formula & case & functional & remark & result \\
\hline
SiO2 on Si(001) under 1.5% biaxial tension & Si dangling bond (backed by three Si, a centre of the Pb family) near the interface, 0.9 Å into the Si from interface 1 & TASK & one site in one model; the same calculation in HSE06 failed its lab check & Et − Ev (0/-1), Si 0.50 eV \\
an N vacancy with added 2 H near the interface of Si3N4 on Si(001) & 0.1 Å into the Si from interface 1 & HISS & one site in one model; one charge is only metastable; the same calculation in HSE06 missed its lab check & Et − Ev (0/-1), Si 1.57 eV \\
Si dangling bond (backed by two N and one O) with P in place of the Si near the interface of Si4O5N2 on Si(001) & 4.1 angstroms inside the Si4O5N2 (amorphous) from interface 1 & HISS & one site in one model; one charge is only metastable; includes a wider rearrangement of the stack; the same calculation in HSE06 missed its lab check & Et − Ev (0/-1), Si 2.41 eV \\
vacant O site near the interface of the HfO2/SiO2 stack on the (001) face of Si & 0.1 Å into the amorphous HfO2 from interface 2, the first interface of SiO2 with HfO2, at a site bonded to 2 Hf + 1 Si & HSE06 & one site in one model; the glass itself may hold the carrier; a nearby site is lower; a lower state of another sort isn't counted; the defect moves or rebonds away from this site; includes a wider rearrangement of the stack; not converged with the cell's size; a lower structure may be missing; this method missed its lab check & Et − Ev (+2/0), Si 0.96 eV; E_CBM(Si) − ε(+2/0) 0.16 eV; Fermi level above the amorphous SiO2 VBM at which charge states +2 and 0 have equal formation energy 4.47 eV; conduction band minimum of amorphous SiO2 minus the (+2/0) charge transition level 3.00 eV; Fermi level above the amorphous HfO2 VBM at which charge states +2 and 0 have equal formation energy 4.16 eV; conduction band minimum of amorphous HfO2 minus the (+2/0) charge transition level 1.39 eV \\
interstitial hydrogen near the HfO2/Si(001) heterointerface & 3.7 Å into the Si from interface 1, the upper (001) face of Si against HfO2, bonded to 2 Si at charge +1, bonded to 1 Si at charge -1 & HISS & one site in one model; its depth differs with its charge; the same calculation in HSE06 missed its lab check & Et − Ev (+1/-1), Si 1.11 eV \\